SrCrSb [P4/nmm]; HSE06; net spin moment 0.00 μ_B/atom
Na₇Sb₆S₁₃ [P1̄]; r2SCAN+rVV10; net spin moment 0.00 μ_B/atom